Simulation summary

hafnium oxide HfO2 (Pca2_1), (C_O + Ti_Hf) complex, charge +1, spin 1/2, on the O site with 3 Hf at a mean 2.10 Å, about C1 symmetry, nucleus: O with 1 C at 1.41 Å, 2 Hf at 2.18 to 2.42 Å and 1 Ti at 2.20 Å, 1.41 Å from the atom with the most spin
functional: r²SCAN on HSE06 geometries
remark: this charge is never the stable one; the electron may be partly the host's own
¹⁷O CQ: -6.53 MHz
net unpaired spin inside the atomic Voronoi polyhedron: 0.085 electrons

alpha-Al2O3 (R-3c), vanadium (V, which isn't a vacancy) on Al's site, charge +1, spin 1/2, about C1 symmetry, nucleus: O with 3 Al at 1.87 to 2.00 Å and 1 V at 1.91 Å, 1.91 Å from the atom with the most spin
functional: r²SCAN on HSE06 geometries
¹⁷O CQ: 2.83 MHz
net unpaired spin inside the atomic Voronoi polyhedron: 0.031 electrons

HfZrO4 (Pc), N on O's site next to Y on Zr's site, polar orthorhombic phase, Hf and Zr in alternate (001) planes, charge +1, spin 1/2, on the O site with 2 Hf and 1 Zr at a mean 2.11 Å, about C1 symmetry, nucleus: O with 1 N at 1.36 Å, 1 Hf at 2.10 Å and 1 Zr at 2.26 Å, 1.36 Å from the atom with the most spin
functional: r²SCAN on HSE06 geometries
¹⁷O CQ: -10.7 MHz
net unpaired spin inside the atomic Voronoi polyhedron: 0.221 electrons

alpha-quartz SiO2, (Hf_Si + Li_i) complex, charge 0, spin 1/2, about C2 symmetry, nucleus: O with 2 Si at 1.62 to 1.63 Å, 3.49 Å from the atom with the most spin, mean of 2 alike
functional: r²SCAN on HSE06 geometries
remark: this charge is never the stable one
¹⁷O CQ: -5.24 MHz
net unpaired spin inside the atomic Voronoi polyhedron: 0.012 electrons

rutile SnO2, Os_Sn, charge +3, spin 1/2, about D2h symmetry, nucleus: O with 3 Sn at 2.05 to 2.08 Å, 3.61 Å from the atom with the most spin, mean of 4 alike
functional: r²SCAN on HSE06 geometries
¹⁷O CQ: 6.40 MHz
net unpaired spin inside the atomic Voronoi polyhedron: 0.004 electrons

rutile (TiO2), Co_Ti, charge +1, spin 1, about C1 symmetry, nucleus: O with 3 Ti at 1.90 to 2.02 Å, 2.83 Å from the atom with the most spin
functional: HSE06
remark: this charge is never the stable one; the sign means little, as η is near 1
¹⁷O CQ: 1.73 MHz
ηQ: 0.95

baddeleyite (ZrO2), (La_Zr + Sc_Zr) complex, charge -1, spin 1/2, about C1 symmetry, nucleus: O with 1 O at 2.12 Å, 3 Zr at 2.18 to 2.21 Å and 1 Sc at 2.66 Å, 2.12 Å from the atom with the most spin
functional: r²SCAN on HSE06 geometries
remark: this charge is never the stable one
¹⁷O CQ: -6.62 MHz
net unpaired spin inside the atomic Voronoi polyhedron: 0.453 electrons

zircon-type HfSiO4, Mn_Hf, charge 0, spin 3/2, about C2v symmetry, nucleus: O with 1 Si at 1.65 Å, 1 Mn at 1.92 Å and 1 Hf at 2.37 Å, 1.92 Å from the atom with the most spin, mean of 2 alike
functional: r²SCAN on HSE06 geometries
¹⁷O CQ: -5.08 MHz
net unpaired spin inside the atomic Voronoi polyhedron: 0.018 electrons

quartz-type GeO2, Ti_Ge, charge +1, spin 1/2, about C1 symmetry, nucleus: O with 1 Ge at 1.85 Å and 1 Ti at 1.99 Å, with the most spin
functional: r²SCAN on HSE06 geometries
remark: a lower, rearranged state exists
¹⁷O CQ: -10.8 MHz
net unpaired spin inside the atomic Voronoi polyhedron: 0.744 electrons

wurtzite ZnO (P63mc), Ir on Zn's site, charge +2, spin 1/2, about Cs symmetry, nucleus: O with 4 Zn at 1.93 to 1.98 Å, 4.87 Å from the atom with the most spin, mean of 2 alike
functional: r²SCAN on HSE06 geometries
remark: sensitive to the k-mesh
¹⁷O CQ: -0.46 MHz
net unpaired spin inside the atomic Voronoi polyhedron: 0.003 electrons

monoclinic Ga2O3, (Ca_Ga + Li_Ga) complex, charge 0, spin 1/2, on the Ga site with 4 O at a mean 1.84 Å and the Ga site with 6 O at a mean 2.00 Å, about C1 symmetry, nucleus: O with 1 O at 1.31 Å, 1 Ga at 2.18 Å and 1 Ca at 2.43 Å, with the most spin
functional: r²SCAN on HSE06 geometries
¹⁷O CQ: 15.1 MHz
net unpaired spin inside the atomic Voronoi polyhedron: 0.511 electrons

magnesium oxide MgO, (Ga_Mg + Ga_Mg) complex, charge -1, spin 1/2, about C2h symmetry, nucleus: O with 5 Mg at 2.07 to 2.14 Å and 1 Ga at 2.16 Å, 2.16 Å from the atom with the most spin, mean of 2 alike
functional: r²SCAN on HSE06 geometries
remark: this charge is never the stable one
¹⁷O CQ: -1.30 MHz
net unpaired spin inside the atomic Voronoi polyhedron: 0.038 electrons